DFT results

* GeAs4Se7 (space group P-3m1, #164): r²SCAN+rVV10 elongation ratio of the Wulff shape 1, flatness of the Wulff polyhedron 1.7, Wulff area fraction of the main facet family 39 %, area-weighted mean surface energy from the Wulff construction 0.262 J m⁻², formation energy at a particle size of 5 nm -0.060 eV per atom, Wadell sphericity of the Wulff polyhedron 0.88
* Sr3Au2 (space group R-3, #148): r²SCAN+rVV10 elongation ratio of the Wulff shape 1.08, flatness of the Wulff polyhedron 1, Wulff area fraction of the main facet family 33 %, area-weighted mean surface energy from the Wulff construction 0.623 J m⁻², formation energy at a particle size of 5 nm -0.501 eV per atom, Wadell sphericity of the Wulff polyhedron 0.96
* A15 Cr: DFT (r2SCAN) elongation ratio of the Wulff shape 1, flatness of the Wulff polyhedron 1, area-weighted mean surface energy from the Wulff construction 3.74 J m⁻², formation energy at a particle size of 5 nm 0.681 eV per atom, Wadell sphericity of the Wulff polyhedron 0.98 [expt.: Cr (bcc, Im-3m): mean surface energy = 2.32 J/m² (best value, extrapolated to 0 K)]
* PrIrI (space group P-3m1, #164): r²SCAN+D4 elongation ratio of the Wulff shape 1, flatness of the Wulff polyhedron 10.26, Wulff area fraction of the main facet family 84 %, area-weighted mean surface energy from the Wulff construction 0.22 J m⁻², Wadell sphericity of the Wulff polyhedron 0.44
* Mn8Si (space group Fmm2, #42): DFT (r2SCAN) elongation ratio of the Wulff shape 1.01, flatness of the Wulff polyhedron 1.04, area-weighted mean surface energy from the Wulff construction 1.605 J m⁻², formation energy at a particle size of 5 nm 0.100 eV per atom, Wadell sphericity of the Wulff polyhedron 0.93
* BiMg2O2(PO4) (space group Cmcm, #63): DFT (r2SCAN) elongation ratio of the Wulff shape 1.219, flatness of the Wulff polyhedron 1.03, Wulff area fraction of the main facet family 60 %, area-weighted mean surface energy from the Wulff construction 0.90 J m⁻², formation energy at a particle size of 5 nm -2.404 eV per atom, Wadell sphericity of the Wulff polyhedron 0.91
* Fe2Zn5 (space group P4/mbm, #127): DFT (r2SCAN) elongation ratio of the Wulff shape 1.02, flatness of the Wulff polyhedron 1, Wulff area fraction of the main facet family 30 %, area-weighted mean surface energy from the Wulff construction 1.44 J m⁻², formation energy at a particle size of 5 nm 0.179 eV per atom, Wadell sphericity of the Wulff polyhedron 0.95
* SrMnSbF (space group P4/nmm, #129): r²SCAN+rVV10 elongation ratio of the Wulff shape 1, flatness of the Wulff polyhedron 1.3, area-weighted mean surface energy from the Wulff construction 0.69 J m⁻², formation energy at a particle size of 5 nm -1.939 eV per atom, A({001})/A_total from the Wulff construction 0.0 %